Calculated properties

low-density non-crystalline InGaZnO4 (mass density 4.75 g/cm³), O atom (bonded to 2 In and 1 Zn; 3.59 Å from the defect) at an O vacancy with one H 4.1 Å away (charge +1; as H on metal; the missing O was bonded to 2 Ga and 1 Zn; the metals nearest to the vacant site are Zn at 2.0 Å, Ga at 2.5 Å, Ga at 3.3 Å, In at 3.6 Å and In at 3.7 Å)
functional: HSE06 on r2SCAN geometries
remark: such values missed their lab check; a learned potential made the glass; includes a lasting rearrangement of the glass
quadrupole coupling C_Q of ¹⁷O: 5.74 MHz